{"formula": "negative-ion formation pathway Ni(OH) + e⁻ → OH⁻ + Ni in the gas phase", "xc": "ωB97M-V//ωB97X-D3(BJ)", "remark": "not checked against measurements; the double hybrid and the other functionals disagree", "0 K thermochemical limit for the reaction [eV]": 1.74}
{"formula": "layer of NH adsorbed on the silicon-terminated (210) face of TiSi (indexed with b < c < a)", "case": "supercell area of 0.97 nm²", "xc": "rev-vdW-DF2", "remark": "the surface itself rearranges", "electron work function at a surface coverage of 14.4 nm⁻² [eV]": 4.74, "adsorbate Bader charge, averaged over the adlayer, at 14.4 adsorbates/nm² [e]": -1.34, "electron work function at a surface coverage of 16.4 nm⁻² [eV]": 5.27, "adsorbate Bader charge, averaged over the adlayer, at 16.4 adsorbates/nm² [e]": -1.32, "electron work function at a surface coverage of 18.5 nm⁻² [eV]": 4.93, "adsorbate Bader charge, averaged over the adlayer, at 18.5 adsorbates/nm² [e]": -1.28}
{"formula": "bare TiN(100)", "case": "bis(ethylcyclopentadienyl)ruthenium adsorbed, 1.16 nm² cell", "xc": "r2SCAN+rVV10", "remark": "not checked against measurements; its electronic state is in doubt", "E_ads of the molecule (negative = bound) [eV]": -1.09}
{"formula": "O-transfer step from adsorbed IrO3 to the Ir(111) surface, IrO3* → IrO2* + O*", "xc": "harmonic transition-state theory on rev-vdW-DF2", "remark": "this method missed its lab check on barriers", "log10 of the forward rate constant in s⁻¹ at 200 °C": 9.6, "log10 of the forward rate constant in s⁻¹ at 300 °C": 10.1, "log10 of the forward rate constant in s⁻¹ at 400 °C": 10.5, "log₁₀(k_−1/s⁻¹), reverse step, per site with θ = 1 for each reacting adsorbate, T = 300 °C": 2.6}
{"formula": "reaction Si2H6* → 2 SiH3* on Si-terminated MnP-type RhSi(011) (axes b < a < c)", "xc": "RPBE//rev-vdW-DF2", "remark": "not checked against measurements", "reaction energy relative to isolated adsorbed species, without coadsorbate interactions [eV]": -1.38}
{"formula": "amorphous In-Ga-Zn-O (In:Ga:Zn = 2:1:2)", "case": "defect-free", "xc": "HSE06 on r2SCAN geometries", "remark": "such values missed their lab check; a learned potential made the glass", "mean size of the quadrupole coupling C_Q of ⁶⁷Zn (highest of 4 quenched samples) [MHz]": 24.6, "scatter (1σ) of the mean size of the quadrupole coupling C_Q of ⁶⁷Zn (over 4 quenched samples) [MHz]": 1.9, "mean size of the quadrupole coupling C_Q of ⁷¹Ga (mean over 4 quenched samples) [MHz]": 16.8, "mean size of the quadrupole coupling C_Q of ⁷¹Ga (lowest of 4 quenched samples) [MHz]": 16.1, "mean size of the quadrupole coupling C_Q of ⁷¹Ga (highest of 4 quenched samples) [MHz]": 17.9, "scatter (1σ) of the mean size of the quadrupole coupling C_Q of ⁷¹Ga (over 4 quenched samples) [MHz]": 0.8}
{"formula": "the reaction Si2H6* → 2 SiH3* on Si-terminated NiSi2(111) precovered with 3.3 acac per nm²", "case": "1.54 nm² cell, acac: acetylacetonate", "xc": "rev-vdW-DF2", "r‡(Si–Si), breaking bond [Å]": 2.69, "ν_imag of the transition state (magnitude, slab frozen) [cm^-1]": 195, "transition-state net Bader charge of the adsorbate [e]": -0.46, "ZPE(TS) − ZPE(reactant state) [eV]": -0.04}
{"formula": "H-modified Mo(110) (4.8 H nm⁻² added to the bare surface)", "case": "recoil ejection of Mo from the surface, kick along the outward normal to the Mo atom, which has 10 Mo-Mo and 2 Mo-H bonds to the surface and lies 1.10 Å below the highest atom, 0.84 nm² cell at 0 K, one trajectory after a recoil of 8.122 eV", "xc": "r2SCAN molecular dynamics", "pull-back force on Mo at 139.39 fs [eV/Å]": 0.84, "pull-back force on Mo at 181.19 fs [eV/Å]": 0.39}
{"formula": "wurtzite AlN alloyed with Sb at 16.7% of the cation sites", "case": "cell and ions relaxed to zero stress, single Al40Sb8N48 SQS cell", "xc": "HSE", "static dielectric constant perpendicular to c at fixed strain": 14.46, "static relative permittivity ε_r along c at constant strain": 17.39}
{"formula": "Si2N2O on Si(001)", "case": "Si dangling bond (backed by three Si, a centre of the Pb family) near the interface, 0.8 Å into the Si from interface 1, total charge 0, reaction: Si-H + H′2 → Si-H′ + HH′", "xc": "HISS", "remark": "one path at one site in one model; the same calculation in HSE06 missed its lab check", "E_TS − E_IS [eV]": 2.62, "backward barrier [eV]": 2.74, "reaction energy ΔE_r (E_FS − E_IS) [eV]": -0.12}
{"formula": "gas-phase dissociative electron attachment e⁻ + ZrCp2Cl2 → ZrCp2Cl + Cl⁻", "xc": "PBE0-D3(BJ)//ωB97X-D3(BJ)", "remark": "not checked against measurements", "0 K thermochemical limit for the reaction [eV]": 0.80}
{"formula": "amorphous Si3N4", "case": "reaction Si-N + NH3 → Si-NH2 + H-N of one molecule with one Si-N bond, at one 1.65 Å bond picked for a low transition state and for a low product, with the attacked Si bonded to 4 N, and the leaving N to 3 Si at angles of 118° and 132° to the bond", "xc": "rev-vdW-DF2 on r2SCAN+rVV10 geometries", "remark": "the same calculation in r2SCAN+rVV10 missed its lab check on reaction energies; a learned potential made the glass; the attacked bond doesn't fully break", "overall reaction energy from the free gas molecule and guest-free glass to the product (negative if downhill) [eV]": -0.18}
{"formula": "elementary step CH3CH* + * → CH3C* + H* on Al3Ta(110) with Al termination", "xc": "harmonic transition-state theory on RPBE//rev-vdW-DF2", "log10 of the forward rate constant in s⁻¹ at 200 °C": 3.0, "log10 of the forward rate constant in s⁻¹ at 300 °C": 4.7, "log10 of the forward rate constant in s⁻¹ at 400 °C": 6.0, "log₁₀(k_−1/s⁻¹), reverse step, per site with θ = 1 for each reacting adsorbate, T = 300 °C": 10.5}
{"formula": "a-InZnO (In:Zn = 1:2)", "case": "O atom (bonded to 1 In and 3 Zn; 3.01 Å from the defect) at an O vacancy (charge 0; the missing O was bonded to 4 In; nearest metals In at 1.7 Å, In at 1.8 Å, In at 2.5 Å, Zn at 2.9 Å and In at 2.9 Å)", "xc": "LAK on r2SCAN geometries", "remark": "such values missed their lab check; a learned potential made the glass; includes a lasting rearrangement of the glass", "¹⁷O quadrupolar coupling constant C_Q [MHz]": -2.68}
{"formula": "gaseous MnH(CO)4⁺", "case": "quartet, cation of: tetracarbonylhydridomanganese", "xc": "ωB97M-V//ωB97X-D3(BJ)", "remark": "a ground state's spin is unsure", "sextet–quartet electronic energy gap, E(sextet) − E(quartet) [eV]": 0.20, "E_elec(S = 1/2) − E_elec(S = 3/2) [eV]": 0.24}
{"formula": "Σ59 (553)[1-10] symmetric tilt grain boundary in bcc W", "xc": "GGA-PBEsol", "remark": "the same calculation in r2SCAN missed its lab check", "grain boundary formation energy [J/m²]": 2.730}
{"formula": "polar orthorhombic (Pca21) HfO2 with Ba on 3.12% of the cation sites and compensating vacancies on 1.56% of the O sites", "case": "(111) film at -3% biaxial strain, one quasi-random Hf31BaO63 cell, single domain, axis 1 the long one and 3 along the polarization as counted from fluorite", "xc": "LDA", "remark": "not checked against measurements", "C11 [GPa]": 459, "C22 [GPa]": 393, "C33 [GPa]": 356, "C23 [GPa]": 132, "C13 [GPa]": 153, "C12 [GPa]": 198}
{"formula": "Cu2O(100) model of the Cu native oxide, with 5.6 bridging OH sites per nm²", "case": "reaction O-H* + MoOCl4 → O-MoOCl3* + HCl, surface cell area 1.43 nm²", "xc": "HSE06-D3(BJ)//r2SCAN+rVV10", "remark": "not checked against measurements; its electronic state is in doubt", "reaction energy before product desorption, relative to the separated reactants [eV]": -2.09, "reaction energy to the fully separated products, referenced to the separated reactants [eV]": -1.87, "product desorption energy [eV]": 0.22}
{"formula": "InGaZnO4 in the amorphous phase", "case": "Ga atom (neighbours O at 1.86, 1.92, 1.96 and 1.98 Å; nearest metal Zn at 2.71 Å; 1.91 Å from the defect) with the most spin in its sphere at an O vacancy (charge +1; the missing O was bonded to 1 In, 1 Ga and 2 Zn; nearest metals Zn at 1.6 Å, Ga at 1.9 Å, Zn at 2.3 Å, In at 3.0 Å and Ga at 3.2 Å)", "xc": "r²SCAN", "remark": "not checked against measurements; a learned potential made the glass; the structure isn't a minimum in HSE06; this method's Ga and In couplings were 30 to 70% too small in two measured radicals; the isotropic part lacks core polarization; this form is never the stable one in HSE06", "⁶⁹Ga isotropic hyperfine coupling constant [MHz]": 1107, "⁶⁹Ga principal hyperfine coupling (smallest in magnitude) [MHz]": 1052, "principal ⁶⁹Ga HFCC (middle in magnitude) [MHz]": 1055, "principal ⁶⁹Ga HFCC (largest in magnitude) [MHz]": 1213}
{"formula": "S + Hg system (two neutral atoms in free space)", "case": "ΔE = E_pair − ΣE_atom, lowest electronic state identified", "xc": "scalar-relativistic Hartree-Fock", "remark": "not checked against measurements", "interatomic potential at 2.2 Å [eV]": 0.592, "interatomic potential at 2.4 Å [eV]": 0.164}
{"formula": "InMe3 adsorbed on Si(111), with one H on each top Si atom", "case": "non-dissociative adsorption, θ = 0.87 nm⁻²", "xc": "r2SCAN+rVV10", "surface distortion energy [eV]": 0.01, "energy cost of distorting the adsorbate from its free geometry to its adsorbed geometry [eV]": 0.01, "interaction term of the adsorption energy, with adsorbate and surface in their deformed geometries [eV]": -0.42, "nonlocal dispersion contribution to the adsorption energy [eV]": -0.25}
{"formula": "GaP", "sg": "F-43m", "case": "As on P's site at the coherent twin boundary on (111), a rotation twin, charge 0", "xc": "r2SCAN (VASP)", "arsenic Bader net charge at the nearest site to the fault plane [e]": -0.7, "distance from As on the site closest to the fault plane to its nearest Ga neighbor [Å]": 2.427, "distance of the As atom from its nominal position when occupying the site nearest the fault plane [Å]": 0.00, "QTAIM charge of As at a site remote from the fault [e]": -0.7, "shortest nearest-neighbour distance d(As–Ga) at a site remote from the fault [Å]": 2.425, "off-center displacement of As far from the fault [Å]": 0.00}
{"formula": "interstitial H in non-crystalline Ga-Zn oxide of metal ratio Ga:Zn = 1:2", "case": "sample #3, 156 atoms", "xc": "r2SCAN + transition-state theory", "remark": "a learned potential made the glass; the activation energy is too high, to judge by measurements", "lg(D / cm² s⁻¹) at 100 °C for q = +1": -17.8, "lg(D / cm² s⁻¹) at 200 °C for q = +1": -14.2, "lg(D / cm² s⁻¹) at 300 °C for q = +1": -11.9, "lg(D / cm² s⁻¹) at 400 °C for q = +1": -10.3}
{"formula": "gadolinium-doped Hf0.5Zr0.5O2, monoclinic P21/c polymorph, 6.25% cation-site substitution, 1.56% of O sites vacant as compensation", "case": "-2% biaxial strain relative to the polar phase's (001) plane, lowest-energy orientation for this phase, one Hf15Zr15Gd2O63 SQS cell", "xc": "r2SCAN+rVV10", "mean Bader charge on Gd atoms [e]": 2.19, "mean Bader charge on Hf atoms [e]": 2.71, "mean Bader charge on Zr atoms [e]": 2.67, "mean Bader charge on O atoms [e]": -1.35}
{"formula": "gaseous ZnMe2(SMe2)⁻", "case": "doublet, in loosely held pieces, anion of: (dimethyl sulfide)dimethylzinc", "xc": "ωB97X-D3(BJ)", "remark": "the ion is at best metastable", "Hirshfeld partial charge on zinc [e]": 0.32, "Hirshfeld spin population on the Zn atom": 0.03}
{"formula": "gaseous InMe2(CH2Ph)", "case": "name: (benzyl)dimethylindium", "xc": "B2GP-PLYP-D3(BJ)//ωB97X-D3(BJ)", "remark": "not checked against measurements; spin-contaminated", "adiabatic ionisation energy [eV]": 7.04}
{"formula": "gaseous OsCp2", "case": "name: bis(cyclopentadienyl)osmium", "xc": "PBE0-D3(BJ)//ωB97X-D3(BJ)", "IE_v [eV]": 6.96}
{"formula": "bare Al(111)", "case": "Mo atom (in Cl4Mo; bonded to 4 Cl, and to 4 Al of the surface) of the adsorbed product of the step MoCl5 → MoCl4* + Cl*, coverage 0.91 per nm²", "xc": "RPBE ΔSCF on r2SCAN+rVV10 geometries", "remark": "not checked against measurements; the product may have lower forms; about the mean of a spin-split line; less sure for a transition metal in a compound", "vacuum-referenced Mo 3d5/2 binding-energy shift from Mo bonded to 6 C in gas-phase molybdenum hexacarbonyl (using the adsorbate-free surface's work function) [eV]": -2.97}
{"formula": "gaseous Ti(N(CH3)2)4", "case": "10 Pa in 100 Pa of N2", "xc": "unimolecular rate theory on ωB97M(2)//PBE0-D3(BJ)", "remark": "the same calculation in ωB97M-V missed its lab check on main-group rates", "base-10 logarithm of the total one-step unimolecular dissociation rate in s⁻¹ at 100 °C": -10.2, "base-10 logarithm of the total one-step unimolecular dissociation rate in s⁻¹ at 200 °C": -3.9, "base-10 logarithm of the total one-step unimolecular dissociation rate in s⁻¹ at 300 °C": -0.7, "base-10 logarithm of the total one-step unimolecular dissociation rate in s⁻¹ at 400 °C": 1.4, "T_dec (total one-step unimolecular decomposition rate = 0.01 s⁻¹) [°C]": 250}
{"formula": "RuF5(g) + 5/3 NH3(g) → Ru(s) + 5/6 N2(g) + 5 HF(g)", "xc": "ωB97M-V with measured sublimation enthalpies", "remark": "this method missed its lab check", "298 K reaction enthalpy [eV]": -4.86}
{"formula": "dissociation of BiI2 into BiI and I in the gas phase", "xc": "B2GP-PLYP-D3(BJ)//ωB97X-D3(BJ)", "remark": "not checked against measurements", "energy required to break the bond at T = 0 K [eV]": 1.76}
{"formula": "bare Cu(100)", "case": "reaction BuSH → SH* + C4H9* (BuSH = butanethiol), 1.01 nm² cell", "xc": "rev-vdW-DF2//r2SCAN+rVV10", "remark": "not checked against measurements", "adsorbed-product state energy with respect to the isolated reactants (with annealing of the surface) [eV]": -1.22}